{"formula": "bare m-ZrO2(-111) surface", "case": "N atom (bonded to H, C and Si, and to Zr of the surface) of intact adsorbed SiH2(NHtBu)2, areal coverage of 0.75 per square nanometer", "xc": "PBEsol ΔSCF on r2SCAN+rVV10 geometries", "remark": "its lab check passed, but had no case like this", "core-level N 1s binding energy (from the vacuum level of the adsorbate-free surface, calibrated to one measured line) [eV]": 403.66}
{"formula": "dinickel silicide", "sg": "No. 62", "case": "interstitial chromium (Cr_i) diffusion, lattice constants ordered as b < a < c", "xc": "optB86b-vdW on r2SCAN geometries", "magnetic moment of Cr (at the transition state) [μB]": 1.27}